First-principles data

1. Pd5Ag2Se (space group I4mm, No. 107), fixed Pd5Ag2Te cell: PET-OMat-S (machine-learned potential) bulk modulus K 95 GPa
2. Rh3Al3Si (space group R-3m, No. 166): PBEsol bulk modulus K 184 GPa
3. ordered Mg2Hf0.5Ti0.5O4 (space group P-1, No. 2): MACE-MPA-0 (machine-learned potential) bulk modulus K 133 GPa
4. Ti8LiPdZn2 (space group I4/mmm, No. 139): PET-OMAD-S (machine-learned potential) bulk modulus K 107 GPa
5. NaCl-type SrO: r2SCAN+rVV10 bulk modulus K 96 GPa; vs measured: bulk modulus 88 GPa (ultrasonics)
6. LaHfNbO6 (space group P312, No. 149): MACE-MPA-0 (machine-learned potential) bulk modulus K 130 GPa
7. Ta2IrGe2 (space group P4/mbm): MACE-MPA-0 (machine-learned potential) bulk modulus K 188 GPa
8. CdO (space group Fm-3m): r2SCAN bulk modulus K 150 GPa; vs measured: bulk modulus 140 GPa
9. AgAlSiO4 (space group I-4, No. 82): PBEsol bulk modulus K 86 GPa
10. ScPdLiAl (space group I-4m2): r2SCAN bulk modulus K 97 GPa
11. ordered Cd0.75Mg0.25Se0.625Te0.375 (space group P3m1, No. 156): PET-OMAD-S (machine-learned potential) bulk modulus K 44 GPa
12. Al2TaC2 (space group Immm, No. 71): HSE06 bulk modulus K 197 GPa
13. Ti5WRu4 (space group P4/mmm, No. 123): r2SCAN bulk modulus K 222 GPa
14. Ag3Ga (space group Pm-3m, No. 221): PBEsol bulk modulus K 111 GPa
15. Nb2RuCu3 (space group P63/mmc, No. 194): HSE06 bulk modulus K 193 GPa
16. PoBiBr (space group P3m1, No. 156): rev-vdW-DF2 bulk modulus K 25 GPa
17. LaPdP (space group P63/mmc, No. 194): vdW-DF3-opt2 bulk modulus K 109 GPa
18. ordered Mo0.5W0.5Al5 (space group P312, No. 149): HSE06 bulk modulus K 134 GPa
19. NiWP2 (space group P63/mmc, No. 194): HSE12s bulk modulus K 215 GPa
20. Ba2CoCuN (space group P4/mmm, No. 123): PET-OMat-S (machine-learned potential) bulk modulus K 57 GPa
21. Mo (space group P6/mmm): EAM (force field) (remark: doubtful: it relaxed to a cell whose proportions differ from the given one's by over 8%) bulk modulus K 142 GPa; vs measured: Mo (Im-3m): bulk modulus 271 GPa
22. Sr2CoAl (space group R3m, No. 160): PET-OMat-S (machine-learned potential) bulk modulus K 30 GPa
23. Rh7Al (space group Fm-3m, No. 225): BEEF-vdW bulk modulus K 225 GPa
24. Ni2CuAl4 (space group R3m, No. 160): EAM (force field) (remark: doubtful: it relaxed to a cell whose proportions differ from the given one's by over 8%) bulk modulus K 83 GPa